DFT results

The hydrogen–germanium complex (H_i–Ge_Al) in aluminium nitride (ground-state structure at each charge state q) was studied in DD-r²SCAN (remark: the pair may not be bound; not checked against measurements), where its ε(0/+2) − Ev equals 3.18 eV, its dε(+2/0)/dP, referenced to the VBM equals -8 meV/GPa and its pressure coefficient of EC − ε(+2/0) equals 52 meV/GPa.
Within r²SCAN ΔSCF, a vacancy of O in rutile SnO2 in P42/mnm (charge +2, atom: O with 3 Sn at 2.02 to 2.21 Å, 2.5 Å from the defect) (remark: such values missed their lab check) is found to have an O 1s XPS chemical shift relative to the defect-free host of 1.26 eV, an O 1s initial-state CLS vs. defect-free bulk of 1.44 eV and a ΔEB(O 1s) due to final-state effects (vs. the pristine host) of -0.18 eV.
perovskite-phase SrTiO3 with Zr occupying 1 of the Ti sites in 4 formula units (coherent epitaxial (110) film on SrRuO3, P1 symmetry, pseudocubic a ≤ b, single-domain state at 0 K and constant strain) was studied in r²SCAN+rVV10 with PBEsol's Born charges and ε∞ (remark: this method missed its lab check; for one orientation of the dopants; seems to include a switch that may be irreversible; the cell is polar, so this may be a frozen ferroelectric's response; r2SCAN+rVV10 missed a lab check of how strain shifts anatase's soft mode; omits the quantum motion that keeps real SrTiO3 non-polar), where its induced OOP polarization at 1 MV/cm (dielectrically softer sense) equals 20.81 μC cm⁻² and its out-of-plane energy storage density at 1 MV/cm (softer polarity) equals 3.23 J/cm³.
Within hybrid DFT (HSE06), V_O near the a-HfO2/a-In2O3 interface (mixed Hf/In coordination (2 Hf, 2 In), 0.7 Å inside a-HfO2 from interface 2) (remark: one site in one model) is found to have a net spin moment of the cell at charge +2 of 0.00 μB and a d_min(Hf-In) across the vacancy, q = +2 of 3.55 angstrom.
Within DFT (r2SCAN), an O atom (bonded to 4 In; 2.53 Å from the defect) at interstitial H (charge -1; as a hydroxyl; nearest metals In at 2.6 Å, In at 2.7 Å, In at 2.7 Å, In at 3.2 Å and In at 3.2 Å) in amorphous In2O3 (remark: such values missed their lab check; a learned potential made the glass; it may ionize in a larger cell; metals trap two of the electrons, and in HSE06 such forms are almost never as stable as charge +1; includes a lasting rearrangement of the glass) is found to have a ¹⁷O QCC (C_Q) of 2.97 MHz and an asymmetry ηQ of the quadrupole coupling tensor of 0.71.
Within r²SCAN + Landauer transport, the hcp Ru(0001) / 7.2 F atoms per nm² / CsCl-type RuAl(110) junction (stack given from the bottom up, 15/8 in-plane cell matching, maximum strain 2%, parallel close-packed rows) (remark: this method missed its lab check on sharp joins of pure metals; an idealized interface; a lower structure may exist) is found to have a spin-up resistance-area product of 3.93 fΩ m² and a spin-down areal resistance of 3.86 fΩ m².
A C atom (in C6H18N3Zr; bonded to 3 H and N; C-N 1.47 Å; one of 5 alike) of reacted ZrCp(NMe2)3 (split into C6H18N3Zr (on Al and O) and C5H5 (on Al)) on clean (0001) face of Al2O3 in the alpha phase (adsorbate coverage of 0.73 per nm²) was studied in r²SCAN on r²SCAN+rVV10 geometries (remark: other products may be lower), where its C Bader charge (ground state) equals 0.32 e, its C Bader charge (core-hole state, incl. hole charge) equals -0.79 e, its adsorbate's uptake of Bader electrons in response to core ionisation (overstates the charge transfer) equals 0.13 and its CLS_max − CLS_min for C 1s over like atoms (initial state) equals 0.50 eV.
A C atom (in C4H12NOSi; bonded to 3 H and Si) of the adsorbed product of the step O-SiMe2(NMe2)* + N2O → O-SiMe(NMe2)(OMe)* + N2 (earlier: SiMe2(NMe2)2 binds at O-H and loses NMe2 as HNMe2) on (101) face of alpha-cristobalite SiO2 carrying 4.9 hydroxyls per square nanometre as single silanols (adsorbate coverage of 0.61 per nm²) was studied in PBEsol ΔSCF on r²SCAN+rVV10 geometries (remark: its lab check passed, but had no case like this; the product may have lower forms), where its EB(C 1s) (adsorbate-free surface E_vac = 0, calibrated to one experimental line) equals 290.42 eV.